DFT results

Crystal & System & Theory & Remark & Transition-state energy relative to the isolated neutral site and gas-phase HF [eV] \\
\hline
a regular Al-O bond near the interface of amorphous Al2O3 on monolayer MoS2 & 2.1 Å into the amorphous Al2O3 from interface 1, total charge 0, reaction: among the atoms of Al-O + HF, a step that breaks Al-O, Al-O, Al-O and O-H and forms Al-O, Al-O and O-H & HISS & one path at one site in one model; a more direct path may be much lower; may include a change elsewhere in the stack; not checked against measurements & 0.63 \\
intact Ga–O bond close to the Al2O3/GaN(0001) interface & 0.1 Å into the amorphous Al2O3 from interface 1, the Ga face, (0001), of GaN against Al2O3, total charge 0, reaction: among the atoms of Ga-O + HF, a step that breaks Ga-O, Al-F, O-H and Al-F and forms Ga-F, O-H, O-Al and O-Al & RPBE & one path at one site in one model; a more direct path may be much lower; not checked against measurements & 1.78 \\